Simulation summary

Crystal & Symmetry & Case & Method & Remark & E$_{ads}$ per Cl atom (vs. ½ Cl$_2$, negative = exothermic, ZPE excluded) [eV] \\
\hline
cubic Rh & Fm$\bar{3}$m & suspended (111)-oriented film, 0.66 nm in thickness,, 3-atomic-layer slab, ordered Cl adsorption on the top side at a coverage of 8 × 10¹⁴ atoms/cm² & r2SCAN & not checked against measurements; the adsorbed atoms are so close that they probably repel and overlap & -1.37 \\
Cu & Fm-3m & free-standing 0.62 nm thick (111) film, 3 atomic layers, with 9 Cl atoms/nm² adsorbed in an ordered layer on the top face & r2SCAN & not checked against measurements; the adsorbed atoms are so close that they probably repel and overlap & -0.94 \\
IrAl & Pm-3m & free-standing 1.06 nm thick (110) film, 5 atomic layers, with 7.9 Cl atoms/nm² adsorbed in an ordered layer on the top face & r2SCAN & not checked against measurements; the adsorbed atoms are so close that they probably repel and overlap & -1.76 \\
cubic Mo & Im$\bar{3}$m & suspended (111)-oriented film, 0.73 nm in thickness,, 8-atomic-layer slab, ordered Cl adsorption on the top side at a coverage of 5.8 × 10¹⁴ atoms/cm² & r2SCAN & not checked against measurements & -3.34 \\
hexagonal tantalum nitride TaN & P$\bar{6}$m2 & suspended (0001)-oriented film, 0.72 nm in thickness,, ordered array of 6.7 chlorine adatoms per nm² on the upper face of 5 atomic layers ending in tantalum on both sides & RPBE on rescaled r2SCAN geometries & not checked against measurements; the adsorbed atoms are so close that they probably repel and overlap & -2.86 \\
cubic cobalt silicide CoSi$_2$ & Fm$\bar{3}$m & suspended (100)-oriented film, 1.24 nm in thickness,, ordered array of 7.1 chlorine adatoms per nm² on the upper face of 9 atomic layers ending in silicon on both sides & PBEsol on rescaled r2SCAN geometries & not checked against measurements & -2.07 \\
cubic Ta & Im$\bar{3}$m & suspended (110)-oriented film, 0.7 nm in thickness,, 3-atomic-layer slab, ordered Cl adsorption on the top side at a coverage of 6.5 × 10¹⁴ atoms/cm² & r2SCAN & not checked against measurements & -3.47 \\
cubic W & Im$\bar{3}$m & suspended (110)-oriented film, 0.67 nm in thickness,, 3-atomic-layer slab, ordered Cl adsorption on the top side at a coverage of 7 × 10¹⁴ atoms/cm² & RPBE on rescaled r2SCAN geometries & not checked against measurements; the adsorbed atoms are so close that they probably repel and overlap & -2.15 \\
cubic Ru-Al compound RuAl & Pm$\bar{3}$m & suspended (111)-oriented film, 1.12 nm in thickness,, ordered array of 6.5 chlorine adatoms per nm² on the upper face of 13 atomic layers ending in aluminum on both sides & RPBE on rescaled r2SCAN geometries & not checked against measurements & -2.17 \\
cubic nickel silicide NiSi$_2$ & Fm$\bar{3}$m & suspended (111)-oriented film, 1.24 nm in thickness,, 12-atomic-layer slab, Si-terminated on both sides, unrelaxed spacing of 0.78 Å to the subsurface Ni layer, ordered Cl adlayer of 8 atoms/nm² on the top surface & RPBE on rescaled r2SCAN geometries & not checked against measurements & -1.70 \\
Ir & Fm-3m & free-standing 0.67 nm thick (111) film, 3 atomic layers, with 7.8 Cl atoms/nm² adsorbed in an ordered layer on the top face & RPBE on rescaled r2SCAN geometries & not checked against measurements; the adsorbed atoms are so close that they probably repel and overlap & -0.85 \\
cubic Al & Fm$\bar{3}$m & suspended (111)-oriented film, 0.69 nm in thickness,, 3-atomic-layer slab, ordered Cl adsorption on the top side at a coverage of 7.3 × 10¹⁴ atoms/cm² & PBEsol on rescaled r2SCAN geometries & not checked against measurements; partly reconstructed from the ideal cut; the adsorbed atoms are so close that they probably repel and overlap & -1.62 \\